Relaxed structures from a DFT study of Ga on Si's site in SiC (F-43m)

They can include metastable forms and reference structures, such as a clean host or a free molecule. Learned potentials proposed many of the starting structures, and made any amorphous part.

A periodic cell (C108GaSi107, charge -1), relaxed in HSE06:
216
Lattice="0 13.0701 0 -13.0701 0 0 0 0 13.0701" pbc="T T T"
Si -4.357 0 0
Si -6.539 2.176 0.003
Si -8.716 4.353 0.003
Si -4.357 4.357 0
Si -10.892 6.535 0
Si -6.535 6.534 0
Si -2.179 6.536 0
Si -13.067 8.717 0.003
Si -4.356 8.713 0
Si -2.175 10.895 0.003
C -12.047 1.155 1.024
C -9.737 11.915 1.024
C -7.625 1.089 1.089
C -3.268 1.09 1.089
C -9.802 3.267 1.089
C -5.445 3.269 1.088
C -1.104 3.283 1.088
C -11.981 5.446 1.089
C -7.623 5.447 1.088
C -3.271 5.45 1.088
C -9.802 7.624 1.089
C -5.442 7.62 1.088
C -1.09 7.623 1.088
C -11.981 9.803 1.089
C -7.609 9.787 1.088
C -3.268 9.801 1.088
C -5.446 11.98 1.089
C -1.088 11.981 1.089
Ga -10.892 0 2.178
Si -6.54 0 2.178
Si -2.173 0 2.178
Si -8.71 2.182 2.194
Si -4.357 2.178 2.178
Si -0.003 2.182 2.162
Si -10.892 4.351 2.178
Si -6.53 4.361 2.18
Si -2.183 4.361 2.176
Si -8.714 6.535 2.178
Si -4.357 6.535 2.178
Si 0 6.535 2.178
Si -10.892 8.719 2.178
Si -6.53 8.709 2.177
Si -2.183 8.709 2.18
Si -8.71 10.888 2.162
Si -4.357 10.892 2.178
Si -0.003 10.888 2.194
C -5.446 1.09 3.268
C -1.088 1.089 3.268
C -9.737 1.155 3.333
C -11.981 3.267 3.268
C -7.609 3.283 3.268
C -3.269 3.269 3.268
C -9.802 5.446 3.268
C -5.442 5.45 3.268
C -1.09 5.447 3.268
C -11.981 7.624 3.268
C -7.623 7.623 3.268
C -3.271 7.62 3.268
C -9.803 9.803 3.268
C -5.445 9.801 3.268
C -1.104 9.787 3.268
C -12.047 11.915 3.333
C -7.625 11.981 3.268
C -3.268 11.98 3.268
Si -8.71 0.016 4.36
Si -4.357 0 4.356
Si -10.876 2.182 4.36
Si -6.535 2.181 4.359
Si -2.175 2.176 4.354
Si -13.067 4.353 4.354
Si -8.711 4.357 4.359
Si -4.356 4.357 4.357
Si -10.892 6.535 4.356
Si -6.535 6.536 4.357
Si -2.179 6.534 4.357
Si -8.716 8.717 4.354
Si -4.357 8.713 4.357
Si -0.002 8.713 4.359
Si -10.908 10.888 4.36
Si -6.539 10.895 4.354
Si -2.179 10.89 4.359
Si -0.003 13.054 4.36
C -11.981 1.089 5.445
C -3.268 1.09 5.447
C -5.443 3.27 5.448
C -1.09 3.268 5.446
C -11.982 5.447 5.447
C -7.622 5.448 5.448
C -3.268 5.446 5.447
C -9.802 7.623 5.447
C -5.446 7.624 5.447
C -1.092 7.622 5.448
C -7.624 9.802 5.446
C -3.27 9.8 5.448
C -9.803 11.981 5.445
C -5.445 11.98 5.447
C -7.609 1.09 5.461
C -9.802 3.283 5.461
C -11.982 9.787 5.461
C -1.104 11.98 5.461
Si -10.892 0 6.529
Si -6.53 0.002 6.54
Si -13.067 2.176 6.531
Si -8.711 2.181 6.535
Si -4.356 2.179 6.535
Si -10.89 4.361 6.54
Si -6.535 4.357 6.535
Si -2.177 4.356 6.534
Si -8.713 6.536 6.535
Si -4.357 6.535 6.535
Si 0 6.534 6.535
Si -10.894 8.709 6.54
Si -6.536 8.714 6.534
Si -2.179 8.713 6.535
Si -8.716 10.895 6.531
Si -4.357 10.892 6.535
Si -0.002 10.89 6.535
Si -2.183 13.068 6.54
C -9.802 1.09 7.624
C -5.442 1.09 7.628
C -1.09 1.09 7.625
C -11.982 3.269 7.625
C -7.622 3.27 7.627
C -3.268 3.269 7.624
C -9.802 5.45 7.628
C -5.445 5.447 7.625
C -1.09 5.446 7.624
C -11.982 7.62 7.628
C -7.623 7.624 7.624
C -3.268 7.623 7.625
C -9.802 9.801 7.625
C -5.446 9.801 7.624
C -1.092 9.8 7.627
C -11.981 11.98 7.624
C -7.623 11.98 7.625
C -3.271 11.98 7.628
Si -8.714 0 8.713
Si -4.357 0 8.713
Si 0 0 8.713
Si -10.892 2.178 8.713
Si -6.535 2.179 8.714
Si -2.179 2.179 8.713
Si -8.713 4.357 8.714
Si -4.357 4.357 8.713
Si 0 4.357 8.713
Si -10.892 6.535 8.713
Si -6.535 6.535 8.713
Si -2.178 6.535 8.713
Si -8.713 8.713 8.713
Si -4.357 8.713 8.713
Si 0 8.713 8.714
Si -10.892 10.892 8.713
Si -6.535 10.892 8.713
Si -2.179 10.891 8.714
C -11.981 1.09 9.802
C -7.623 1.09 9.802
C -3.271 1.09 9.799
C -9.802 3.269 9.802
C -5.446 3.269 9.802
C -1.092 3.27 9.8
C -11.982 5.45 9.799
C -7.623 5.446 9.803
C -3.268 5.447 9.802
C -9.802 7.62 9.799
C -5.445 7.624 9.802
C -1.09 7.624 9.803
C -11.982 9.801 9.802
C -7.622 9.8 9.8
C -3.268 9.801 9.803
C -9.802 11.98 9.802
C -5.442 11.98 9.799
C -1.091 11.98 9.802
Si -10.892 0 10.897
Si -2.183 0.002 10.887
Si -8.716 2.176 10.895
Si -4.357 2.179 10.891
Si -0.002 2.181 10.891
Si -10.893 4.361 10.887
Si -6.536 4.356 10.893
Si -2.179 4.357 10.891
Si -8.713 6.535 10.891
Si -4.357 6.535 10.892
Si 0 6.536 10.891
Si -10.89 8.709 10.887
Si -6.535 8.713 10.891
Si -2.177 8.714 10.893
Si -13.067 10.895 10.895
Si -8.711 10.89 10.891
Si -4.356 10.891 10.891
Si -6.53 13.068 10.887
C -9.802 1.089 11.982
C -5.445 1.09 11.98
C -1.104 1.09 11.966
C -11.982 3.283 11.966
C -7.624 3.268 11.981
C -3.27 3.27 11.978
C -9.802 5.447 11.98
C -5.446 5.446 11.98
C -1.092 5.448 11.979
C -11.982 7.623 11.98
C -7.622 7.622 11.979
C -3.268 7.624 11.98
C -9.802 9.787 11.966
C -5.443 9.8 11.979
C -1.089 9.802 11.981
C -11.981 11.981 11.982
C -7.609 11.98 11.966
C -3.268 11.98 11.98
Si -0.003 0.016 13.067
Si -10.908 2.182 13.067
Si -2.179 2.181 13.068
Si -0.002 4.357 13.068
Si -8.711 8.713 13.068
Si -10.876 10.888 13.067
Si -6.535 10.89 13.068
Si -8.71 13.054 13.067

A periodic cell (C108GaSi107, net moment 1 μB), relaxed in HSE06:
216
Lattice="0 13.0701 0 -13.0701 0 0 0 0 13.0701" pbc="T T T"
Si -8.706 0.002 0.007
Si -4.36 -0.001 0.004
Si -10.887 2.18 0.003
Si -6.533 2.179 0
Si -8.712 4.358 0.001
Si -4.356 4.356 -0.001
Si 0.001 4.36 0.004
Si -10.891 6.535 0.002
Si -6.534 6.534 0.001
Si -2.179 6.533 0
Si -8.713 8.713 0.002
Si -4.358 8.712 0.001
Si -0.002 8.706 0.007
Si -10.892 10.892 0
Si -6.535 10.891 0.002
Si -2.18 10.887 0.003
C -11.98 1.09 1.089
C -7.62 1.091 1.093
C -3.267 1.089 1.088
C -9.8 3.271 1.092
C -5.445 3.268 1.088
C -1.089 3.267 1.088
C -11.98 5.449 1.092
C -7.624 5.447 1.09
C -3.268 5.445 1.088
C -9.802 7.625 1.091
C -5.447 7.624 1.09
C -1.091 7.62 1.093
C -11.981 9.801 1.091
C -7.625 9.802 1.091
C -3.271 9.8 1.092
C -9.801 11.981 1.091
C -5.449 11.98 1.092
C -1.09 11.98 1.089
Si -10.891 0.001 2.177
Si -6.535 0.002 2.178
Si -2.179 0 2.177
Si -8.711 2.181 2.178
Si -4.357 2.179 2.176
Si 0 2.179 2.177
Si -10.891 4.359 2.178
Si -6.534 4.358 2.178
Si -2.179 4.357 2.177
Si -8.713 6.536 2.179
Si -4.358 6.534 2.178
Si -0.002 6.535 2.178
Si -10.892 8.713 2.178
Si -6.536 8.713 2.179
Si -2.181 8.711 2.178
Si -8.714 10.892 2.178
Si -4.359 10.891 2.178
Si -0.001 10.891 2.177
C -9.802 1.092 3.266
C -5.45 1.091 3.263
C -1.09 1.09 3.267
C -11.981 3.271 3.265
C -7.624 3.27 3.267
C -3.27 3.27 3.264
C -9.802 5.448 3.268
C -5.447 5.447 3.267
C -1.091 5.45 3.263
C -11.981 7.623 3.266
C -7.625 7.625 3.268
C -3.27 7.624 3.267
C -9.802 9.802 3.268
C -5.448 9.802 3.268
C -1.092 9.802 3.266
C -11.982 11.982 3.267
C -7.623 11.98 3.266
C -3.271 11.981 3.265
Si -8.707 0.008 4.35
Si -4.364 0.002 4.35
Si -0.002 4.364 4.35
Si -0.008 8.707 4.35
Si -0.001 0.001 4.356
Si -10.891 2.184 4.353
Si -6.534 2.181 4.354
Si -2.182 2.182 4.354
Si -8.713 4.359 4.356
Si -4.358 4.358 4.355
Si -10.892 6.535 4.357
Si -6.536 6.536 4.357
Si -2.181 6.534 4.354
Si -8.714 8.714 4.358
Si -4.359 8.713 4.356
Si -10.893 10.893 4.353
Si -6.535 10.892 4.357
Si -2.184 10.891 4.353
C -11.982 1.095 5.441
C -7.623 1.092 5.445
C -3.284 1.091 5.429
C -9.802 3.27 5.445
C -5.448 3.271 5.443
C -1.091 3.284 5.429
C -11.981 5.448 5.445
C -7.625 5.448 5.445
C -3.271 5.448 5.443
C -9.802 7.625 5.446
C -5.448 7.625 5.445
C -1.092 7.623 5.445
C -11.978 9.792 5.435
C -7.625 9.802 5.446
C -3.27 9.802 5.445
C -9.792 11.978 5.435
C -5.448 11.981 5.445
C -1.095 11.982 5.441
Si -10.877 0.024 6.521
Si -6.534 0.001 6.534
Si -2.194 0.011 6.523
Si -8.71 2.184 6.534
Si -4.36 2.18 6.53
Si -0.011 2.194 6.523
Si -10.892 4.357 6.536
Si -6.535 4.359 6.534
Si -2.18 4.36 6.53
Si -8.714 6.535 6.536
Si -4.359 6.535 6.534
Si -0.001 6.534 6.534
Si -10.893 8.71 6.537
Si -6.535 8.713 6.536
Si -2.184 8.71 6.535
Si -8.71 10.893 6.537
Si -4.357 10.892 6.536
Si -0.024 10.877 6.521
C -1.144 1.144 7.544
C -11.882 11.881 7.525
C -9.798 1.095 7.625
C -5.446 1.09 7.624
C -11.98 3.268 7.623
C -7.622 3.271 7.624
C -3.278 3.278 7.619
C -9.801 5.448 7.624
C -5.449 5.449 7.623
C -1.09 5.446 7.624
C -11.982 7.624 7.625
C -7.623 7.623 7.624
C -3.271 7.622 7.624
C -9.792 9.792 7.622
C -5.448 9.801 7.624
C -1.095 9.798 7.625
C -7.624 11.982 7.625
C -3.268 11.98 7.623
Si -8.712 0.001 8.715
Si -10.88 2.194 8.724
Si -6.534 2.179 8.713
Si -2.185 2.185 8.701
Si -13.069 4.355 8.712
Si -8.706 4.364 8.715
Si -4.36 4.36 8.713
Si -10.891 6.534 8.714
Si -6.535 6.535 8.715
Si -2.179 6.534 8.713
Si -8.707 8.707 8.721
Si -4.364 8.706 8.715
Si -0.001 8.712 8.715
Si -10.877 10.877 8.737
Si -6.534 10.891 8.714
Si -2.194 10.88 8.724
Si -4.355 13.069 8.712
Ga -0.044 0.044 8.758
C -7.624 1.09 9.804
C -3.263 1.086 9.799
C -9.786 3.284 9.804
C -5.445 3.267 9.803
C -1.086 3.263 9.799
C -11.98 5.446 9.803
C -7.62 5.45 9.804
C -3.267 5.445 9.803
C -9.802 7.623 9.805
C -5.45 7.62 9.804
C -1.09 7.624 9.804
C -11.982 9.798 9.809
C -7.623 9.802 9.805
C -3.284 9.786 9.804
C -9.798 11.982 9.809
C -5.446 11.98 9.803
C -11.901 1.144 9.858
C -1.144 11.901 9.858
Si -10.88 0.011 10.907
Si -6.534 0 10.892
Si -13.058 2.185 10.898
Si -8.71 2.182 10.895
Si -4.354 2.176 10.89
Si -10.887 4.36 10.893
Si -6.533 4.357 10.893
Si -2.176 4.354 10.89
Si -8.711 6.534 10.894
Si -4.357 6.533 10.893
Si 0 6.534 10.892
Si -10.891 8.71 10.897
Si -6.534 8.711 10.894
Si -2.182 8.71 10.895
Si -8.71 10.891 10.897
Si -4.36 10.887 10.893
Si -0.011 10.88 10.907
Si -2.185 13.058 10.898
C -9.786 1.091 11.997
C -5.445 1.089 11.981
C -1.086 1.086 11.976
C -11.976 3.278 11.991
C -7.621 3.27 11.983
C -3.266 3.266 11.979
C -9.8 5.448 11.984
C -5.445 5.445 11.982
C -1.089 5.445 11.981
C -11.981 7.622 11.984
C -7.624 7.624 11.983
C -3.27 7.621 11.983
C -9.802 9.802 11.983
C -5.448 9.8 11.984
C -1.091 9.786 11.997
C -11.98 11.98 11.981
C -7.622 11.981 11.984
C -3.278 11.976 11.991
Si -2.176 2.176 13.067
Si -13.069 13.069 13.068

A periodic cell (C108GaSi107, charge -1), relaxed in HSE06:
216
Lattice="0 13.0701 0 -13.0701 0 0 0 0 13.0701" pbc="T T T"
Si -8.709 0.002 0.004
Si -10.89 2.18 0
Si -6.534 2.179 0
Si -13.068 4.361 0.004
Si -8.713 4.357 0
Si -4.356 4.356 -0.001
Si -10.891 6.535 0
Si -6.535 6.535 0
Si -2.179 6.534 0
Si -8.714 8.714 -0.001
Si -4.357 8.713 0
Si -0.002 8.709 0.004
Si -6.536 10.891 0
Si -2.181 10.889 0
Si -4.361 13.068 0.004
C -11.98 1.09 1.089
C -7.62 1.09 1.093
C -3.269 1.09 1.09
C -9.8 3.27 1.091
C -5.446 3.268 1.089
C -1.09 3.269 1.09
C -11.98 5.45 1.093
C -7.623 5.446 1.09
C -3.269 5.446 1.089
C -9.801 7.624 1.089
C -5.446 7.623 1.089
C -1.09 7.62 1.093
C -11.98 9.801 1.09
C -7.624 9.801 1.089
C -3.27 9.8 1.091
C -9.801 11.98 1.09
C -5.45 11.98 1.093
C -1.09 11.98 1.089
Si -10.892 0 2.178
Si -6.535 0 2.178
Si -2.178 0 2.178
Si -8.713 2.179 2.179
Si -4.357 2.179 2.177
Si 0 2.178 2.178
Si -10.891 4.357 2.179
Si -6.535 4.357 2.178
Si -2.179 4.357 2.177
Si -8.713 6.535 2.178
Si -4.357 6.535 2.178
Si 0 6.535 2.178
Si -10.891 8.713 2.177
Si -6.535 8.713 2.178
Si -2.179 8.713 2.179
Si -8.713 10.891 2.177
Si -4.357 10.891 2.179
Si 0 10.892 2.178
C -9.801 1.09 3.266
C -5.45 1.09 3.263
C -1.09 1.09 3.267
C -11.98 3.269 3.266
C -7.624 3.269 3.267
C -3.27 3.27 3.265
C -9.801 5.446 3.267
C -5.446 5.446 3.266
C -1.09 5.45 3.263
C -11.98 7.62 3.263
C -7.623 7.623 3.266
C -3.269 7.624 3.267
C -9.8 9.8 3.265
C -5.446 9.801 3.267
C -1.09 9.801 3.266
C -11.98 11.98 3.267
C -7.62 11.98 3.263
C -3.269 11.98 3.266
Si -4.361 0.002 4.352
Si 0 0 4.362
Si -10.894 2.175 4.36
Si -6.536 2.179 4.356
Si -2.181 2.18 4.356
Si -8.714 4.356 4.357
Si -4.357 4.357 4.356
Si -0.002 4.361 4.352
Si -10.891 6.534 4.356
Si -6.535 6.535 4.356
Si -2.179 6.535 4.356
Si -13.068 8.709 4.352
Si -8.713 8.713 4.356
Si -4.356 8.714 4.357
Si -10.89 10.889 4.356
Si -6.534 10.891 4.356
Si -2.176 10.894 4.36
Si -8.709 13.068 4.352
C -11.981 1.089 5.446
C -7.623 1.09 5.444
C -3.283 1.09 5.43
C -9.802 3.268 5.445
C -5.448 3.27 5.443
C -1.09 3.283 5.43
C -11.98 5.447 5.444
C -7.624 5.446 5.444
C -3.27 5.448 5.443
C -9.8 7.621 5.443
C -5.446 7.624 5.444
C -1.09 7.623 5.444
C -11.98 9.787 5.43
C -7.622 9.8 5.443
C -3.268 9.802 5.445
C -9.787 11.98 5.43
C -5.447 11.98 5.444
C -1.089 11.981 5.446
Si -6.535 0 6.535
Si -2.182 0.016 6.531
Si -8.717 2.175 6.537
Si -4.357 2.18 6.533
Si -0.016 2.182 6.531
Si -10.894 4.353 6.537
Si -6.536 4.357 6.534
Si -2.18 4.357 6.533
Si -8.713 6.534 6.534
Si -4.357 6.535 6.534
Si 0 6.535 6.535
Si -10.89 8.713 6.533
Si -6.534 8.713 6.534
Si -2.176 8.717 6.537
Si -13.054 10.888 6.531
Si -8.713 10.889 6.533
Si -4.353 10.894 6.537
Si -10.888 13.054 6.531
C -9.803 1.089 7.624
C -5.446 1.09 7.623
C -1.155 1.155 7.558
C -11.981 3.267 7.624
C -7.623 3.269 7.623
C -3.283 3.283 7.623
C -9.801 5.447 7.623
C -5.45 5.45 7.623
C -1.09 5.446 7.623
C -11.98 7.624 7.623
C -7.62 7.62 7.623
C -3.269 7.623 7.623
C -9.787 9.787 7.623
C -5.447 9.801 7.623
C -1.089 9.803 7.624
C -11.915 11.915 7.558
C -7.624 11.98 7.623
C -3.267 11.981 7.624
Si -8.719 0 8.713
Si -4.351 0 8.713
Ga 0 0 8.713
Si -10.888 2.182 8.729
Si -6.535 2.178 8.713
Si -2.182 2.182 8.697
Si -8.709 4.361 8.715
Si -4.361 4.361 8.711
Si 0 4.351 8.713
Si -10.892 6.535 8.713
Si -6.535 6.535 8.713
Si -2.178 6.535 8.713
Si -8.709 8.709 8.711
Si -4.361 8.709 8.715
Si 0 8.719 8.713
Si -10.888 10.888 8.697
Si -6.535 10.892 8.713
Si -2.182 10.888 8.729
C -7.624 1.09 9.803
C -3.267 1.089 9.802
C -9.787 3.283 9.803
C -5.447 3.269 9.803
C -1.089 3.267 9.802
C -11.98 5.446 9.803
C -7.62 5.45 9.803
C -3.269 5.447 9.803
C -9.801 7.623 9.803
C -5.45 7.62 9.803
C -1.09 7.624 9.803
C -11.981 9.803 9.802
C -7.623 9.801 9.803
C -3.283 9.787 9.803
C -9.803 11.981 9.802
C -5.446 11.98 9.803
C -11.915 1.155 9.868
C -1.155 11.915 9.868
Si -10.888 0.016 10.895
Si -6.535 0 10.891
Si -13.054 2.182 10.895
Si -8.713 2.18 10.894
Si -4.353 2.175 10.889
Si -10.89 4.357 10.894
Si -6.534 4.357 10.892
Si -2.176 4.353 10.889
Si -8.713 6.535 10.892
Si -4.357 6.534 10.892
Si 0 6.535 10.891
Si -10.894 8.717 10.889
Si -6.536 8.713 10.892
Si -2.181 8.713 10.894
Si -8.717 10.894 10.889
Si -4.357 10.889 10.894
Si -0.016 10.888 10.895
Si -2.182 13.054 10.895
C -9.787 1.09 11.996
C -5.447 1.09 11.982
C -1.089 1.089 11.98
C -11.98 3.283 11.996
C -7.622 3.27 11.983
C -3.268 3.268 11.981
C -9.8 5.448 11.983
C -5.446 5.446 11.982
C -1.09 5.447 11.982
C -11.98 7.623 11.982
C -7.624 7.624 11.982
C -3.27 7.622 11.983
C -9.802 9.802 11.981
C -5.448 9.8 11.983
C -1.09 9.787 11.996
C -11.981 11.981 11.98
C -7.623 11.98 11.982
C -3.283 11.98 11.996
Si 0 0 13.064
Si -2.176 2.175 13.066
Si -10.894 10.894 13.066
